PET-OMat-S+D3(BJ) (machine-learned potential) gives titanite-type CaGe2O5 (space group C2/c, No. 15) (-1.2% biaxial strain in the (100) plane) an E_strain of 3.282 meV atom⁻¹ and an average of the two in-plane principal stresses (tension taken as positive) of -3.852 GPa.